First-principles data

Task: estimate the r2SCAN result for a free-standing 2.99 nm thick (0001) film of Ru [P63/mmc] (14 atomic layers, with 7.9 N atoms/nm² adsorbed in an ordered layer on the top face, 300 K, current along [11-20]) (remark: not checked against measurements).
Answer: ballistic conductance per width G/W at -0.2 eV relative to the Fermi level 46.1 G₀/nm, ballistic conductance per width G/W at -0.1 eV relative to the Fermi level 48.1 G₀/nm, ballistic conductance per width G/W at +0.1 eV relative to the Fermi level 49.5 G₀/nm and ballistic conductance per width G/W at +0.2 eV relative to the Fermi level 51.3 G₀/nm

Task: estimate the PBEsol on rescaled r²SCAN geometries result for a free-standing (001) slab, 0.56 nm thick, of nickel monosilicide [Pnma] (8 atomic planes, Si termination top and bottom, bulk-truncated d_12(Si–Ni) = 0.59 Å, 300 K, I ∥ [100]) (remark: not checked against measurements; a slightly lower magnetic state may exist).
Answer: ballistic conductance per width G/W at -0.2 eV relative to the Fermi level 3.84 G₀/nm, ballistic conductance per width G/W at -0.1 eV relative to the Fermi level 4.33 G₀/nm, ballistic conductance per width G/W at +0.1 eV relative to the Fermi level 5.38 G₀/nm and ballistic conductance per width G/W at +0.2 eV relative to the Fermi level 5.93 G₀/nm

Task: estimate the PBEsol on rescaled r²SCAN geometries result for a free-standing (111) slab, 4.95 nm thick, of scandium trialuminide [Pm3̄m] (21-monolayer film, J ∥ [101̄], 300 K) (remark: not checked against measurements).
Answer: ballistic conductance per width G/W at -0.2 eV relative to the Fermi level 28.1 G₀/nm, ballistic conductance per width G/W at -0.1 eV relative to the Fermi level 27.0 G₀/nm, ballistic conductance per width G/W at +0.1 eV relative to the Fermi level 25.0 G₀/nm and ballistic conductance per width G/W at +0.2 eV relative to the Fermi level 24.9 G₀/nm

Task: estimate the r2SCAN result for a free-standing (111) slab, 1.24 nm thick, of nickel disilicide [Fm3̄m] (12 atomic planes, Si termination top and bottom, bulk-truncated d_12(Si–Ni) = 0.78 Å, 300 K, I ∥ [12̄1]) (remark: not checked against measurements).
Answer: ballistic conductance divided by width (G_b/W) 7.86 G₀/nm, specific ballistic conductance G_b/A 0.490 ×10¹⁵ S/m², bulk-normalized ballistic conductance per area 0.857 and conductivity relative to bulk at the same constant relaxation time 0.859

Q: What does RPBE on rescaled PBEsol geometries give for a free-standing (111) slab, 0.73 nm thick, of cobalt aluminide [Pm3̄m] (conduction along [101̄] at 300 K, 9 layers of atoms, each face ending in aluminum) (remark: not checked against measurements)?
A: The ballistic conductance per width G/W at -0.2 eV relative to the Fermi level is 7.91 G₀/nm, the ballistic conductance per width G/W at -0.1 eV relative to the Fermi level is 7.68 G₀/nm, the ballistic conductance per width G/W at +0.1 eV relative to the Fermi level is 6.29 G₀/nm and the ballistic conductance per width G/W at +0.2 eV relative to the Fermi level is 5.70 G₀/nm.

Task: estimate the r2SCAN result for a free-standing 0.44 nm thick (112) film of NbP [I41md] (4 atomic layers, unlike faces with the top one Nb-terminated, 300 K, current along [11-1]) (remark: not checked against measurements; gapped, so only thermal carriers conduct and the value is very unsure).
Answer: ballistic conductance divided by width (G_b/W) 0.0944 G₀/nm, specific ballistic conductance G_b/A 0.0167 ×10¹⁵ S/m², bulk-normalized ballistic conductance per area 0.472 and conductivity relative to bulk at the same constant relaxation time 0.272

Q: What does PBEsol + non-self-consistent spin-orbit coupling on rescaled r²SCAN geometries give for a free-standing (100) slab, 3 nm thick, of molybdenum [Im3̄m] (19-monolayer film, J ∥ [001], 300 K) (remark: not checked against measurements)?
A: The ballistic conductance per width G/W at -0.2 eV relative to the Fermi level is 32.6 G₀/nm, the ballistic conductance per width G/W at -0.1 eV relative to the Fermi level is 29.0 G₀/nm, the ballistic conductance per width G/W at +0.1 eV relative to the Fermi level is 31.8 G₀/nm and the ballistic conductance per width G/W at +0.2 eV relative to the Fermi level is 35.6 G₀/nm.

Q: What does r2SCAN give for a free-standing (111) slab, 1.1 nm thick, of titanium nitride [Fm3̄m] (conduction along [101̄] at 300 K, 9 layers of atoms, each face ending in titanium) (remark: not checked against measurements; magnetic here, unlike the bulk, perhaps spuriously)?
A: The ballistic conductance divided by width (G_b/W) is 8.40 G₀/nm, the specific ballistic conductance G_b/A is 0.591 ×10¹⁵ S/m², the bulk-normalized ballistic conductance per area is 0.471, the conductivity relative to bulk at the same constant relaxation time is 0.204 and the G↑/(G↑ + G↓) in the ballistic limit (↑ = majority spin) is 44 %.

Q: What does PBEsol on rescaled r²SCAN geometries give for a free-standing (110) slab, 0.57 nm thick, of copper dialuminide [I4/mcm] ([001] transport at 300 K, 5-atomic-layer slab with two Al-terminated surfaces, each cleaved 1.35 Å above the underlying Al layer) (remark: not checked against measurements)?
A: The ballistic conductance per width G/W at -0.2 eV relative to the Fermi level is 4.26 G₀/nm, the ballistic conductance per width G/W at -0.1 eV relative to the Fermi level is 5.25 G₀/nm, the ballistic conductance per width G/W at +0.1 eV relative to the Fermi level is 6.86 G₀/nm and the ballistic conductance per width G/W at +0.2 eV relative to the Fermi level is 7.25 G₀/nm.

Task: estimate the RPBE on rescaled r²SCAN geometries result for a free-standing (110) slab, 2.29 nm thick, of rhodium [Fm3̄m] (17-monolayer film, J ∥ [001], 300 K) (remark: not checked against measurements; functionals differ widely on its moments).
Answer: ballistic conductance divided by width (G_b/W) 44.9 G₀/nm, specific ballistic conductance G_b/A 1.50 ×10¹⁵ S/m², bulk-normalized ballistic conductance per area 0.645 and conductivity relative to bulk at the same constant relaxation time 0.402

Task: estimate the PBEsol on rescaled r²SCAN geometries result for a free-standing (111) slab, 3.92 nm thick, of copper [Fm3̄m] (19-monolayer film, J ∥ [12̄1], 300 K) (remark: not checked against measurements).
Answer: ballistic conductance per width G/W at -0.2 eV relative to the Fermi level 54.2 G₀/nm, ballistic conductance per width G/W at -0.1 eV relative to the Fermi level 54.6 G₀/nm, ballistic conductance per width G/W at +0.1 eV relative to the Fermi level 55.2 G₀/nm and ballistic conductance per width G/W at +0.2 eV relative to the Fermi level 55.3 G₀/nm

Q: What does PBEsol on rescaled r²SCAN geometries give for a free-standing (110) slab, 0.68 nm thick, of iridium [Fm3̄m] (5 atomic layers thick, top surface covered by an ordered hydrogen overlayer at 9.5 atoms nm⁻², T = 300 K, current ∥ [11̄0]) (remark: not checked against measurements; functionals differ widely on its moments)?
A: The ballistic conductance per width G/W at -0.2 eV relative to the Fermi level is 12.1 G₀/nm, the ballistic conductance per width G/W at -0.1 eV relative to the Fermi level is 15.1 G₀/nm, the ballistic conductance per width G/W at +0.1 eV relative to the Fermi level is 13.6 G₀/nm and the ballistic conductance per width G/W at +0.2 eV relative to the Fermi level is 13.4 G₀/nm.